{"formula": "tetragonal Y3Fe2B2N3", "sg": "I4/mmm", "xc": "r²SCAN", "ΔEf [eV per atom]": -1.26}
{"formula": "orthorhombic Zr2Ir3Si5", "sg": "Ibam", "xc": "r²SCAN", "reflectance at 450 nm [%]": 45, "reflectance at 550 nm [%]": 48, "reflectance at 633 nm [%]": 48, "reflectance at 650 nm [%]": 48}
{"formula": "orthorhombic Cr2NiPt6", "sg": "Fmmm", "xc": "r²SCAN", "electric field gradient Vzz at Cr [×10²¹ V/m²]": 0.80, "Cr quadrupolar asymmetry parameter ηQ": 0.99, "Cr quadrupolar coupling magnitude [MHz]": 2.91, "highest nuclear quadrupole resonance frequency of chromium [MHz]": 1.68, "electric field gradient Vzz at Ni [×10²¹ V/m²]": -5.30, "Ni quadrupolar asymmetry parameter ηQ": 0.62}
{"formula": "monoclinic Fe8Co2Ga", "sg": "C2/m", "xc": "r²SCAN", "Bader partial charge averaged over Fe sites [e]": 0.06, "Bader partial charge averaged over Co sites [e]": -0.18, "Bader partial charge averaged over Ga sites [e]": -0.14}
{"formula": "perfluoropentacene (tetradecafluoropentacene)", "sg": "P2_1/c", "xc": "r²SCAN+rVV10", "nearest-neighbour bond length d(C–F) [Å]": 1.32, "first-neighbor distance r(C–C) [Å]": 1.36}
{"formula": "monoclinic AgRhTe4", "sg": "P2/m", "xc": "r²SCAN+rVV10", "Drude plasma frequency [eV]": 2.96, "√⟨v_F²⟩ [×10⁵ m/s]": 5.19, "electrical resistivity times electron MFP [×10⁻¹⁶ Ω m²]": 30.8, "min. plasma freq. [eV]": 1.51, "largest intraband plasma frequency [eV]": 3.66, "resistivity–mean free path product along the best axis [×10⁻¹⁶ Ω m²]": 21.8}
{"formula": "triclinic C16H12F3NO4", "sg": "P-1", "xc": "HSE", "theoretical bandgap [eV]": 2.70}
{"formula": "orthorhombic CuCrTiS4", "sg": "Ima2", "xc": "HSE", "theoretical bandgap [eV]": 0.29}